- MgPdAu6 (I4/mmm): EAM (force field) bulk modulus 146 GPa
- Sn2NiPd (P-3m1), (10-10) surface, 13.9-Å-thick slab: r²SCAN calculated band-gap energy 0.00 eV
- full-Heusler PbPd2Sc, neutral scandium-on-palladium antisite defect, 32-atom supercell, referenced to the pure elements: r²SCAN formation energy 0.77 eV
- SnZn2Si2O8 (C2/m), neutral tin-on-zinc antisite defect, supercell size: 26 atoms: r²SCAN calculated widest gap in the density of states around EF 1.265 eV, calculated HOMO-LUMO gap 1.265 eV
- L12 Pd3Ti, substitutional scandium impurity at the titanium site, 25% Sc doping: HSE (remark: doubtful: the average over energy may be far from the value at the Fermi level itself, and can even change the other way) electronic DOS in a window of about ±0.4 eV centered on the Fermi energy 0.119 states/eV per atom
- Cu2Pd3Sr (P6/mmm): GGA-PBEsol calculated band-gap energy 0.00 eV
- SnBa2SiS6 (C2): HSE calculated band-gap energy 3.13 eV
- hexagonal yttrium disilicide, substitutional sodium impurity at the silicon site, 2.78% Na doping: GGA-PBEsol electronic DOS in a window of about ±0.4 eV centered on the Fermi energy 0.501 states/eV per atom
- Cu4GaP10 (R3m), neutral P vacancy (site 2 of 4), 30-atom cell, from the pure elements: r2SCAN+SOC (remark: doubtful: it includes the strain energy of another functional's geometry) formation energy 1.35 eV
- W5Nb2 (R-3m), (0001) surface, 12.9-Å-thick slab: r²SCAN surface formation energy 3.64 J/m²
- GeSe2 (germanium diselenide) (I-42d), substitutional silicon impurity at the germanium site, substituted fraction x = 1/16: HSE ΔE_sub -0.58 eV
- VP4, (001) film, about 8 Å thick, with As for the outermost P: GGA-PBEsol electronic DOS in a window of about ±0.2 eV centered on the Fermi energy 0.495 states/eV per atom
- BiSn2Ga2 (P4/mbm), (100) surface, 12.8-Å-thick slab: LDA calculated band-gap energy 0.00 eV
- PdGeTe (P2_13), neutral tellurium-on-germanium antisite defect, 24-atom supercell, referenced to the pure elements: GGA-PBEsol formation energy 0.15 eV
- HfZr2C3 (P-3m1), (10-10) surface, 8.5 Å film: r2SCAN+rVV10+SOC electronic DOS in a window of about ±0.2 eV centered on the Fermi energy 0.534 states/eV per atom
- Ga5In2P2As5 (Cm), neutral indium-on-arsenic antisite defect (site 1 of 5), 42-atom supercell, referenced to the pure elements: r²SCAN formation energy 2.89 eV